When a free pair of neutral magnesium and thallium atoms (lowest-energy electronic solution found, vs. two non-interacting atoms) is calculated with scalar-relativistic CCSD(T) (remark: not checked against measurements; lacks spin-orbit coupling, which matters here), the interaction energy (1.5 Å apart) is 17.53 eV, the interaction energy (1.6 Å apart) is 12.38 eV, the interaction energy (1.8 Å apart) is 6.242 eV, the interaction energy (2 Å apart) is 2.969 eV, the interaction energy (2.2 Å apart) is 1.270 eV and the interaction energy (2.4 Å apart) is 0.392 eV.
When an In atom (with a share of the trapped electrons; neighbours O at 2.15, 2.25, 2.50 and 2.52 Å; nearest metal Zn at 2.70 Å; 2.47 Å from the defect) at an O vacancy holding one H (charge -1; as H on metal; the missing O was bonded to 1 In, 1 Ga and 1 Zn; nearest metals Zn at 1.6 Å, Ga at 2.0 Å, In at 2.5 Å, Ga at 3.2 Å and Zn at 3.7 Å) in low-density amorphous InGaZnO$_4$ (4.75 g/cm³) is calculated with LAK on r2SCAN geometries (remark: such values missed their lab check, which had only other elements; a learned potential made the glass; metals trap two of the electrons, and in HSE06 such forms are almost never as stable as charge +1), the quadrupole coupling C_Q of ¹¹⁵In is 283 MHz and the field-gradient asymmetry η is 0.87.
When an O atom (bonded to 3 Ga; to 2 Ga and 1 Zn without the defect; 2.36 Å from the defect) at interstitial H (charge -1; as a hydroxyl; nearest metals Ga at 2.3 Å, In at 2.4 Å, Ga at 2.6 Å, Zn at 2.6 Å and In at 2.6 Å) in amorphous In-Ga-Zn-O (In:Ga:Zn = 1:2:1) is calculated with LAK on r2SCAN geometries (remark: such values missed their lab check; a learned potential made the glass; metals trap two of the electrons, and in HSE06 such forms are almost never as stable as charge +1; includes a lasting rearrangement of the glass), the quadrupole coupling C_Q of ¹⁷O is 3.80 MHz.
We ran ωB97M-V//ωB97X-D3(BJ) on the gas-phase EI fragmentation pathway GeHF$_3$ + e⁻ → GeHF$_2$ + F⁺ + 2e⁻ (remark: not checked against measurements) and found that its thermochemical threshold energy at 0 K is 22.84 eV.
We ran r2SCAN with semicore states on a Zn atom (bonded to 3 O at 1.86 to 1.98 Å) in amorphous ternary oxide containing gallium and zinc in a mole ratio of 2 to 1 (sample 1, generated by quenching, no defect introduced) (remark: such values missed their lab check; a learned potential made the glass) and found that its quadrupole coupling C_Q of ⁶⁷Zn is 48.0 MHz.
We ran RPBE//rev-vdW-DF2 on AlHI$_2$ on Al/Ni-terminated NiAl(110) (remark: the same calculation in rev-vdW-DF2 missed its lab check on binding energies) and found that its harmonic free energy of adsorption at 10 Pa (200 °C) is 0.09 eV, its harmonic free energy of adsorption at 10 Pa (300 °C) is 0.36 eV and its harmonic free energy of adsorption at 10 Pa (400 °C) is 0.63 eV.
We ran DFT-LDA on wurtzite AlN with In on 8.33% of the cation sites (stress-free, one quasi-random Al44In4N48 cell, lowest unconstrained path found for polarization reversal in 48 formula units) (remark: not checked against measurements) and found that its switching barrier is 94.7 meV per formula unit.
When the gas-phase reaction Sn(NMe2)2(OiPr)2 → Sn(NMe2)(OiPr)2 + NMe2 is calculated with ωB97M-V//PBE0-D3(BJ) (remark: not checked against measurements; unsure, as CCSD(T) disagrees), the bond dissociation enthalpy at 298 K is 246.0 kJ/mol, the Gibbs energy of reaction at 298 K and 1 bar is 182 kJ/mol, the Gibbs energy of reaction at 500 K and 1 bar is 137 kJ/mol and the Gibbs energy of reaction at 700 K and 1 bar is 93 kJ/mol.
When the gas-phase protolysis SiH2I2 + HI → SiHI3 + H2 is calculated with r2SCAN-D4//ωB97X-D3(BJ), the reaction enthalpy at 298 K is -66.7 kJ/mol.
When fluorine substituting for oxygen in amorphous Ga$_2$O$_3$ (O site originally coordinated by four Ga atoms at 1.86, 1.94, 2.05 and 2.08 Å) is calculated with HSE06 hybrid DFT (remark: a learned potential made the glass; not checked against measurements; one site in one model; the ion has left its site, so it's more like an interstitial near a neutral vacancy; a lower form of another sort isn't counted), the transition level below conduction band (+1/-1) is 0.01 eV.
We ran r2SCAN-D4/SMD//B3LYP-D4 on the aqueous cleavage of the Si-Si bond of Si(SiH3)3-SiH3 (a cluster model of silicon) by OH⁻ (3 further explicit waters, etchant at 1 mol/L, direct path with no adduct) (remark: this method missed its lab check; the change with temperature is unreliable) and found that its log10 of the Eyring rate per bond in s⁻¹ (80 °C, 1 mol/L of etchant) is 1.1.
When the reaction Cr* + AlCl3(g) → [1 Al in Cr's place]* + CrCl3(g) at a top Cr atom (originally bonded to 5 O) on adsorbate-free Cr$_2$O$_3$(01-12) (1.32 nm² supercell) is calculated with rev-vdW-DF2//r2SCAN+rVV10 (remark: not checked against measurements), the reaction energy of the conversion is 0.21 eV.